Computed values

| formula | case | theory | formed In-N bond length in the final state (FS) [angstrom] | formed In-H bond length in the final state (FS) [angstrom] |
|---|---|---|---|---|
| GaN(000-1) surface with hydrogen adatoms | reaction InCH3(g) + H* → InH(CH3)* (insertion in a surface bond) at a surface N atom, θ(H) = 3/4, in-plane cell area 1.05 nm² | r²SCAN+rVV10 | 2.28 | 1.75 |